Calculations on V_C near the interface of SiO2 on the 4H polytype of SiC, (1-100) face (5.6 Å into the 4H-SiC from interface 2, at a site bonded to 4 Si) with TASK (remark: one site in one model; the same calculation in HSE06 missed its lab check) yield a transition level above valence band of 4H-SiC (+2/+1) of 1.33 eV, a transition level above valence band of 4H-SiC (+1/0) of 1.43 eV, a transition level above valence band of 4H-SiC (0/-1) of 2.45 eV and a transition level above valence band of 4H-SiC (-1/-2) of 2.31 eV.